Simulation summary

[r2SCAN meta-GGA] amorphous InGaZnO4, Ga atom (bonded to 4 O; 3.78 Å from the defect) at interstitial H (charge -1; as a hydroxyl; nearest metals In at 2.4 Å, Zn at 2.5 Å, Ga at 2.6 Å, Zn at 2.9 Å and In at 3.0 Å) (remark: not checked against measurements; a learned potential made the glass; the structure isn't a minimum in HSE06; it may ionize in a larger cell; metals trap two of the electrons, and in HSE06 such forms are almost never as stable as charge +1; without the cell's charged background, about 0.2 eV higher per unit of positive charge; with the core hole its sign may differ): Ga 1s binding energy shift without final-state effects, relative to the Ga average in the defect-free film = 0.11 eV, Ga 1s binding energy shift in the initial-state approximation, relative to the same atom without the defect = 0.03 eV